## rhombohedral Hf$_2$O$_6$SnZn in R3
TM results
calculated smallest direct gap: 3.202 eV

## monoclinic ClPSe in P2$_1$/m
LDA results
calculated smallest direct gap: 0.679 eV

## orthorhombic B$_3$InN$_4$ in Amm2
B1WC results
calculated smallest direct gap: 2.039 eV

## monoclinic Ag$_2$MgS$_2$Se$_2$Si in C2
PBEsol+D3(BJ) results
calculated smallest direct gap: 1.086 eV